Calculated properties

Compound & Space group & System & lab value & Method & Remark & Result \\
\hline
SrAuBi$_2$ & - & (100) thin film, about 7 Å thick, orientation given in the ordered crystal's axes, with europium in place of the outermost strontium & - & DFT (PBEsol) & - & mean nearest-neighbour distance 3.044 Å; geometric thickness (center to center of the outermost atoms) 5.296 Å; nearest-neighbour distance from a substitution site to the rest of the slab 3.206 Å \\
Ru$_2$CoAl$_3$ & P$\bar{3}$m1, No. 164 & ruthenium-site silver, 1 of 12 replaced & - & r2SCAN+rVV10 & doubtful & substitution energy E$_{sub}$ 0.82 eV \\
Pb$_3$CdSeTe$_3$(010) surface & Cm, No. 8 & t$_{film}$ = 11.0 Å & - & DFT (PBEsol) & - & surface energy 0.40 J/m^2 \\
Ca$_3$SiO & Imma, No. 74 & calcium-site tantalum (10-fold site), 1 of 18 replaced & - & r2SCAN+D3(BJ) & doubtful: it includes the strain energy of another functional's geometry & substitution energy E$_{sub}$ 3.80 eV \\
GeBiGaTe$_4$ & C2/m, No. 12 & isolated sheet, 2-layer stack & - & hybrid DFT (HSE06) & - & conduction band minimum below the vacuum level 4.48 eV \\
Ga$_8$N$_7$P & Cm, No. 8 & neutral gallium monovacancy (site 3 of 6), 32-atom host supercell & - & r2SCAN+D3(BJ) & - & calculated width of the largest electronic gap close to E$_F$ 0.215 eV; calculated energy gap between occupied and unoccupied states 0.000 eV \\
Ti4Rh3Co & P4/mmm & Zr substituting for Ti (13-fold site), 1 in 16 & - & DFT (r2SCAN) & doubtful & total magnetization of the cell 4.568 μ_B \\
Fe$_4$PtNi(110) surface & Pmmm, No. 47 & t$_{film}$ = 4.2 Å & - & HSE12s & - & net spin moment 2.49 Bohr magnetons per atom \\
Sc$_5$SiSe$_4$ & - & (100) thin film, ~9 Å slab cut parallel to the {310} planes of the cubic parent structure & - & HSE12s & - & calculated VBM–CBM gap 0.00 eV \\
YInSe$_2$ & R3m, No. 160 & - & - & DFT (r2SCAN) & - & B$_0$ 38 GPa \\
Y2Pd3PtGe4 & C222 & Ni substituting for Pd (5-fold site), 1 in 9 & - & DFT (r2SCAN) & - & DOS near E$_F$ (about ±0.4 eV) 0.466 states/eV per atom \\
zircon-type ytterbium orthovanadate(110) surface & - & t$_{film}$ = 9.9 Å & - & DFT (PBEsol) & doubtful & net spin moment 0.17 Bohr magnetons per atom \\
Hf$_2$S (dihafnium sulfide) & P6$_3$/mmc, No. 194 & hafnium-site cadmium, 1 of 16 replaced & - & DFT (PBEsol) & - & DOS near E$_F$ (about ±0.4 eV) 0.405 states/eV per atom \\
CdO & Fm-3m & - & refractive index = 2.49 (NaCl type, average over various wavelengths) & rev-vdW-DF2 & - & reflectivity at 589 nm 22.26 %; real refractive index (589 nm) 2.645; Im(ñ) at 589 nm 0.568; real refractive index (193 nm) 1.705; Im(ñ) at 193 nm 1.508 \\
Ba$_2$BiSbO$_6$ & C2/m, No. 12 & bismuth-site germanium, 1 of 4 replaced & - & DFT (PBEsol) & - & substitution energy E$_{sub}$ 0.61 eV \\
Fe$_2$PtNi & I4/mmm, No. 139 & iron-site ruthenium, 1 of 16 replaced & - & PET-OMat-S (machine-learned potential) & - & substitution energy E$_{sub}$ 0.65 eV \\
CaVB$_4$ & P6/mmm, No. 191 & - & - & DFT (PBEsol) & without LO-TO splitting & highest-frequency Γ mode without LO–TO splitting 834 cm^-1 \\
La$_2$PdAgGe$_2$ & P$\bar{6}$m2, No. 187 & - & - & DFT (PBEsol) & - & lowest zone-center optical phonon frequency (negative if imaginary) -36.55 cm^-1 \\
Cu$_5$NiSb$_2$ & I4/mmm, No. 139 & - & - & DFT (r2SCAN) & - & density ρ 9.152 g/cm³; mean nearest-neighbour distance 2.687 Å; lattice parameter along the a axis 5.374 Å; c-axis lattice parameter 7.790 Å; avg. distance from Ni to its 12 NNs 2.709 Å; avg. distance from Cu to its 12 NNs 2.709 Å \\
Mn$_5$Si & P$\bar{6}$2m, No. 189 & neutral silicon on the manganese site (next to 10 Mn and 2 Si), 36-atom host supercell & - & DFT (LDA) & - & DOS near E$_F$ (about ±0.4 eV) 1.071 states/eV per atom \\
Zr$_3$NbCo$_8$ & Cm, No. 8 & neutral zirconium on the cobalt site (site 4 of 4), 36 atoms per supercell, pure elements as reference & - & hybrid DFT (HSE06) & doubtful: it includes the strain energy of another functional's geometry & E$_f$ -0.55 eV \\
Mg$_2$Pt$_4$Pd$_2$B(101) surface & I4/mmm, No. 139 & t$_{film}$ = 4.6 Å & - & hybrid DFT (HSE06) & - & calculated VBM–CBM gap 0.00 eV \\
AuAgCuIn(11$\bar{2}$0) surface & P3m1, No. 156 & t$_{film}$ = 8.9 Å & - & DFT (r2SCAN) & - & mean nearest-neighbour distance 2.611 Å; slab thickness between the outermost nuclei 8.474 Å; minimum nearest-neighbour distance 2.450 Å \\
IrPt$_2$B$_2$(100) surface & C2/m, No. 12 & t$_{film}$ = 12.1 Å & - & optB86b-vdW & - & WF 5.42 eV \\